Computed values

Crystal & System & Theory & Remark & Interaction energy (2 Å apart) [eV] & Interaction energy (2.2 Å apart) [eV] & Interaction energy (2.4 Å apart) [eV] & Interaction energy (2.6 Å apart) [eV] \\
\hline
an isolated pair of neutral Cr and In atoms & lowest electronic state found, relative to the separate atoms & scalar-relativistic PBE0 & not checked against measurements & 2.270 & 0.562 & -0.420 & -0.850 \\